First-principles data

## amorphous gallium zinc oxide with an atomic Ga:Zn ratio of 2:1, H atom (neighbours Ga at 1.61 Å (which has 3 O), Ga at 1.95 Å (4 O); nearest O at 2.58 and 2.63 Å) at an O vacancy holding one H (charge +1; as H on metal; the missing O was bonded to 3 Ga; nearest metals Ga at 1.7 Å, Ga at 2.1 Å, Ga at 3.0 Å, Ga at 3.0 Å and Zn at 3.1 Å)
HSE06 on r2SCAN geometries results
remark: such values missed their lab check, which had only other elements; a learned potential made the glass
quadrupolar coupling C_Q(²H): 0.067 MHz
quadrupolar asymmetry: 0.31

## amorphous Ga-Zn oxide (Ga:Zn = 1:1), H atom (of a hydroxyl; nearest O at 0.969 and 2.42 Å; its O has Zn at 1.91 Å (which has 4 O), Zn at 1.99 Å (3 O)) at interstitial H (charge -1; as a hydroxyl; nearest metals Zn at 2.5 Å, Zn at 2.6 Å, Zn at 3.0 Å, Ga at 3.0 Å and Zn at 3.2 Å)
HSE06 on r2SCAN geometries results
remark: such values missed their lab check, which had only other elements; a learned potential made the glass; metals trap two of the electrons
quadrupolar coupling C_Q(²H): 0.294 MHz
quadrupolar asymmetry: 0.04

## non-crystalline In–Ga–Zn oxide with [In]:[Ga]:[Zn] = 4:1:1, H atom (of a hydroxyl; nearest O at 1.023 and 1.56 Å; its O has Ga at 1.98 Å (which has 4 O), Zn at 2.05 Å (4 O), In at 2.23 Å (6 O)) at interstitial H (charge +1; as a hydroxyl; nearest metals Zn at 2.4 Å, Ga at 2.5 Å, In at 2.6 Å, In at 2.8 Å and In at 2.9 Å)
DFT (r2SCAN) results
remark: such values missed their lab check, which had only other elements; a learned potential made the glass
quadrupolar coupling C_Q(²H): 0.143 MHz
quadrupolar asymmetry: 0.07

## amorphous gallium zinc oxide with an atomic Ga:Zn ratio of 1:2, H atom (neighbours Zn at 1.58 Å (which has 3 O), Zn at 1.75 Å (3 O); nearest O at 2.56 and 2.75 Å) at interstitial H (charge -1; as H on metal; nearest metals Zn at 1.6 Å, Zn at 1.8 Å, Ga at 3.2 Å, Ga at 3.4 Å and Zn at 3.5 Å)
DFT (r2SCAN) results
remark: such values missed their lab check, which had only other elements; a learned potential made the glass; usually not the lowest form at this charge; includes a lasting rearrangement of the glass
quadrupolar coupling C_Q(²H): 0.072 MHz
quadrupolar asymmetry: 0.31

## amorphous indium gallium oxide with an atomic In:Ga ratio of 2:1, H atom (neighbours In at 1.78 Å (which has 4 O), In at 2.00 Å (4 O); nearest O at 2.22 and 2.64 Å) at interstitial H (charge -1; as H on metal; nearest metals In at 1.8 Å, In at 2.0 Å, Ga at 2.4 Å, Ga at 3.3 Å and Ga at 3.6 Å)
LAK on r2SCAN geometries results
remark: such values missed their lab check, which had only other elements; a learned potential made the glass; usually not the lowest form at this charge
quadrupolar coupling C_Q(²H): 0.050 MHz
quadrupolar asymmetry: 0.81

## InGaZnO₄ quenched into the amorphous state at 3 K ps⁻¹, H atom (neighbours Zn at 1.82 Å (which has 4 O), In at 1.93 Å (4 O); nearest O at 2.53 and 2.54 Å) at an O vacancy with one H 2.2 Å away (charge -1; as H on metal; the missing O was bonded to 1 In, 1 Ga and 2 Zn; the metals nearest to the vacant site are Ga at 1.7 Å, Zn at 1.8 Å, Zn at 2.3 Å, In at 2.4 Å and Zn at 2.9 Å)
LAK on r2SCAN geometries results
remark: such values missed their lab check, which had only other elements; a learned potential made the glass; metals trap two of the electrons, and in HSE06 such forms are almost never as stable as charge +1
quadrupolar coupling C_Q(²H): -0.031 MHz
quadrupolar asymmetry: 0.83

## non-crystalline In–Ga–Zn oxide with [In]:[Ga]:[Zn] = 3:2:1, H atom (of a hydroxyl; nearest O at 0.995 and 1.76 Å; its O has Ga at 1.86 Å (which has 4 O), In at 2.19 Å (6 O)) at interstitial H (charge +1; as a hydroxyl; nearest metals Ga at 2.5 Å, In at 2.7 Å, Zn at 2.8 Å, Ga at 3.1 Å and In at 3.1 Å)
HSE06 on r2SCAN geometries results
remark: such values missed their lab check, which had only other elements; a learned potential made the glass; includes a lasting rearrangement of the glass
quadrupolar coupling C_Q(²H): 0.209 MHz
quadrupolar asymmetry: 0.07

## amorphous Ga-Zn oxide (Ga:Zn = 5:1), H atom (neighbours Zn at 1.71 Å (which has 4 O), Ga at 1.74 Å (4 O); nearest O at 2.37 and 2.50 Å) at interstitial H (charge -1; as H on metal; nearest metals Zn at 1.7 Å, Ga at 1.7 Å, Zn at 2.5 Å, Ga at 2.9 Å and Ga at 3.1 Å)
HSE06 on r2SCAN geometries results
remark: such values missed their lab check, which had only other elements; a learned potential made the glass; usually not the lowest form at this charge; the sign means little, as η is near 1
quadrupolar coupling C_Q(²H): 0.045 MHz
quadrupolar asymmetry: 0.91